First-principles data

r²SCAN+rVV10 predicts that AgPuNa2Sb2 (Pmc2_1, no. 26) has a ⟨V_Bader⟩(Na) of 10.6 Å3, a ⟨V_Bader⟩(Pu) of 24.2 Å3, a ⟨V_Bader⟩(Ag) of 24.0 Å3 and a ⟨V_Bader⟩(Sb) of 44.0 Å3.

r²SCAN predicts that Au3In2Sn (P21/m) has a color coordinate L* of 93, a CIELAB a* (+ red, − green) of 0.00, a b* coordinate in CIELAB colour space of 0.00 and a C* value in CIELAB color space of 1.

r²SCAN predicts that Tl2CrUS4 (P2/m) has a ΔE_f of -1.1 eV atom⁻¹.

r²SCAN+rVV10 predicts that Sn2SbSe6 (C2/m, no. 12) has a selenium 4p occupation number per atom of 4.4 and a normalized first moment of the occupied Se 4p projected density of states about E_F of -2.65 eV.

r²SCAN gives ordered EuGe0.75Si0.25 (Pmm2, no. 25) a europium 5d occupation number per atom of 1.6, a normalized first moment of the occupied Eu 5d projected density of states about E_F of -2.39 eV, a europium 4f occupation number per atom of 6.8, a normalized first moment of the occupied Eu 4f projected density of states about E_F of -0.33 eV, a germanium 4s occupation number per atom of 1.3 and a normalized first moment of the occupied Ge 4s projected density of states about E_F of -8.36 eV.

r²SCAN gives Zn2Au2Ag (P4/mbm, no. 127) a single-crystal elastic constant C11 of 141 GPa, a single-crystal elastic constant C12 of 103 GPa, a single-crystal elastic constant C13 of 108 GPa, a single-crystal elastic constant C33 of 170 GPa, a single-crystal elastic constant C44 of 47.3 GPa and a single-crystal elastic constant C66 of 20.4 GPa.

r²SCAN gives Cu2Hf2Mg (P4/mbm, no. 127) a volume per atom of 18 Å³/atom.

r²SCAN+U predicts that V4Ni2O9 (Cc, no. 9) has an average net Bader charge per Ni atom of 1.32 e, an average net Bader charge per V atom of 2.09 e and an average net Bader charge per O atom of -1.22 e.

r²SCAN predicts that ZrNiAs (P-6m2) has an average imaginary part of the interband relative permittivity (800–2500 nm) of 14.

r²SCAN+U gives TaMnBa4O8 (Cmmm, no. 65) a volume per atom of 16 Å³/atom.

r²SCAN gives GaFe4Ti (F-43m, no. 216) a distance between nearest iron atoms of 2.37 Å, a shortest Fe–Ga distance of 2.79 Å and a shortest Ti–Fe distance of 2.80 Å.

r²SCAN shifted to the HSE06 gap gives CoNdH6 (R-3m, no. 166) (remark: 4f levels left out) a lowest photon energy with direct absorption coefficient α_dir ≥ 1 μm⁻¹ of 3.49 eV, a calculated absorption onset energy minus bandgap of 0.77 eV, a lowest photon energy with direct absorption coefficient α_dir ≥ 10 μm⁻¹ of 3.84 eV, a direct contribution to the absorption coefficient at 589 nm of 0.00 per μm and a photovoltaic efficiency limit of a 0.5 μm film from direct optical transitions of 1.0 %.

r²SCAN+rVV10 gives RbNaTe (P4/nmm) an in-plane (ab) electron effective mass of 0.26 m_0 and an electron effective mass along [001] of 0.24 m_0.

r²SCAN predicts that In3Au2PtY3 (P-62m, no. 189) has an optical absorption per unit volume of a small spherical particle in water between 400 and 700 nm of 15 μm²/μm³ and an optical absorption per unit volume of a small spherical particle in water between 700 and 1350 nm of 5.4 μm²/μm³.

r²SCAN predicts that AlRu4Zr2Sc (R-3m, no. 166) has a principal EFG component V_zz at the Sc site of 0.59 ×10²¹ V/m², a quadrupole asymmetry parameter for scandium of 0.00, a magnitude of the Sc quadrupole coupling constant of 3.12 MHz, a highest Sc NQR frequency of 0.668 MHz, a principal EFG component V_zz at the Zr site of 0.50 ×10²¹ V/m² and a quadrupole asymmetry parameter for zirconium of 0.00.

r²SCAN predicts that La2Sc4Sn3O2 (I4/mmm) has a ⟨V_Bader⟩(La) of 25.4 Å3, a ⟨V_Bader⟩(Sc) of 11.8 Å3, a ⟨V_Bader⟩(Sn) of 40.1 Å3 and a ⟨V_Bader⟩(O) of 14.7 Å3.